Mo(110) with a terrace Cl coverage of 0.9 nm⁻², etch step *MoCl3 + *Cl → MoCl4(g) (the Mo is an adatom, and takes Cl from the terrace), A = 1.12 nm² per surface cell by RPBE//r²SCAN+rVV10 (remark: not checked against measurements; the initial surface has a lower form; the open-shell product is less sure) -> reaction energy (to the separated products) 3.62 eV
reaction between adsorbed cyclo[C(C(C)(CH3))CHCC(C)CHCH] and adsorbed O that yields adsorbed cyclo[C(C(C)(CH2))CHCC(C)CHCH] and OH on Ru(10-11) by RPBE//rev-vdW-DF2 (remark: not checked against measurements) -> reaction energy (each species adsorbed separately) 0.94 eV
breakdown of COH already adsorbed on rhodium (211) into OH* and adsorbed C by rev-vdW-DF2 (remark: not checked against measurements) -> reaction energy (each species adsorbed separately) -0.55 eV
alpha-cristobalite SiO2(101) with 4.9 surface Si-H sites/nm², reaction Ru(tmm)(CO)3 → Ru(tmm)(CO)2* + CO (Ru(tmm)(CO)3 = tricarbonyl(trimethylenemethane)ruthenium), slab cell with a surface area of 1.63 nm² by r²SCAN+rVV10 (remark: not checked against measurements) -> reaction energy (from the separated reactants to the separated products) 1.31 eV